Y-Mg-Zn compound YMg<sub>11</sub>Zn (C2/m, #12) | DFT-r2SCAN | hyperbolic spectral bandwidth Δ(ħω) 0.00 eV | average interband ε₂ between 800 and 2500 nm 63
La-Pd-Au compound LaPd<sub>2</sub>Au (Pmma, #51) | DFT-r2SCAN | hyperbolic spectral bandwidth Δ(ħω) 0.00 eV | average interband ε₂ between 800 and 2500 nm 36